cubic Ba2BiTaO6 [Fm-3m], +2% uniaxial strain along [111]; AM05; energy relative to the unstrained cell: 1.589 meV/atom; uniaxial stress, positive in tension: 1.556 GPa
orthorhombic Ga2B3N4As [Imm2, #44]; MACE-MPA-0 (machine-learned potential) (remark: doubtful: it relaxed to a cell whose proportions differ from the given one's by over 8%); lowest optical phonon at the zone centre (negative if imaginary): 106.6 cm⁻¹
orthorhombic MgHgZnTe3 [C222, #21]; DFT-PBE; hole mass (harmonic mean over directions): 0.191 m_e
orthorhombic Sn3Si3C2Ge4 [Pmm2, #25], -1% (100) biaxial strain; DFT (r2SCAN); density of states within about 0.4 eV of the Fermi level: 0.102 states/eV per atom; energy relative to the unstrained cell: 2.161 meV/atom; mean in-plane stress, positive in tension: -1.635 GPa
ZrTiCl6 [P-31m]; optB88-vdW; density of states within about 0.2 eV of the Fermi level: 0.499 states/eV per atom; spin polarisation near the Fermi level: 78.17 %; largest spin moment on one atom: 0.528 μB
tetragonal InGaAl2N4 [P-42m, #111]; GW (G0W0 from PBEsol); computed smallest direct gap: 2.685 eV
rhombohedral Li2Zn2AlSb [R3m, #160]; vdW-DF; volume: 20.4 Å³ per atom
orthorhombic TaNbAsP [Imm2, #44], +2.4% (001) biaxial strain; rSCAN; density of states within about 0.2 eV of the Fermi level: 0.172 states/eV per atom
Li2TaNbO6 [R3], +2.25% biaxial strain in the (10-10) plane, other dimensions held; RPBE (remark: doubtful); mean electron mass: 2.73 electron masses
beta-WB [Cmcm], +1.5% uniaxial strain along [001]; rev-vdW-DF2; density of states within about 0.2 eV of the Fermi level: 0.393 states/eV per atom; mean Fermi velocity: 6.696 10⁵ m/s
cubic Mn3SnC [Pm-3m, #221]; SevenNet-l3i5 (machine-learned potential); energy of formation: -0.09 eV per atom
rhombohedral Pb7C3Ge4 [R3m, #160]; PET-MAD-S 1.6 (machine-learned potential); lowest optical phonon at the zone centre (negative if imaginary): 18.73 cm⁻¹
molybdenum disulphide, two-dimensional (2D) nanosheet; HSEsol; computed band gap: 2.24 eV
Ag6CS [P-6m2]; PET-OMAD-S (machine-learned potential); volume: 16.2 Å³ per atom
orthorhombic perovskite lanthanum chromium oxide, (010)-layered antiferromagnetic order; PBEsol+U; largest spin moment on one atom: 2.930 μB [measured: LaCrO3 (orthorhombic perovskite, Pnma): ordered moment 2.5 μB (for Cr, neutron diffraction)]
GaBN2 [R3m]; PET-OMAD-S (machine-learned potential); bulk modulus: 242 GPa
orthorhombic MgZnO2 [Pmn21, #31]; DFT-PBE (remark: without LO-TO splitting); top optical phonon: 532 cm⁻¹
L1₀-ordered AuAg, -3% strain applied along the [100] axis; EAM (force field); volume: 16.7 Å³ per atom
ferroelectric lithium tantalate [R3c, #161], +0.5% strain applied along the [11-20] axis; DFT-PBEsol; energy relative to the unstrained cell: 0.098 meV/atom; uniaxial stress, positive in tension: 1.014 GPa
Sr2ZrTiO6 [I4/m]; DFT-PBEsol; density: 5.356 g/cm³; mean distance to the nearest neighbour: 2.097 Å; lattice constant a: 5.612 Å; lattice constant c: 8.079 Å; shortest distance from Ti to another atom: 1.959 Å
trigonal zinc silicon nitride [P3m1, #156]; PET-MAD-S 1.6+D3(BJ) (machine-learned potential); energy of formation: -0.73 eV per atom
AgLi7O4 [P2/m]; MACE-MPA-0 (machine-learned potential); energy of formation: -1.45 eV per atom
orthorhombic RuPt2Ni3Si3 [Amm2, #38]; DFT-PBE; computed band gap: 0.00 eV
SnSiO4 [C2]; DFT-PBEsol; lowest optical phonon at the zone centre (negative if imaginary): 41.14 cm⁻¹